Calculated properties

At the r²SCAN+SOC level, the (11-20) surface of MgGa [P-6m2] (9.5 Å film) shows a WF of 3.34 eV.
According to vdW-DF-C09, a (010)-oriented CaIrIn₂ surface [No. 63] (film thickness 10.4 Å) has a WF of 2.29 eV.